non-crystalline SiO2 carrying 4.1 Si-CH3 terminations per nm² of surface, surface O atom (bonded to 2 Si; 2.9 Å below the adsorbate-free surface's top heavy atom) beside reacted acetylacetone (enol) (turned into C6H11O2 (with CH3 from the slab, on Si)), coverage 0.69 per nm² / HSE06 ΔSCF on r2SCAN+rVV10 geometries (remark: its lab check passed, but had no case like this; one small patch, and a learned potential made the glass; other products may be lower) / core-level O 1s binding energy (from the vacuum level of the adsorbate-free surface, calibrated to one measured line) 537.30 eV / core-level O 1s binding-energy shift (relative to the substrate's own line) 0.02 eV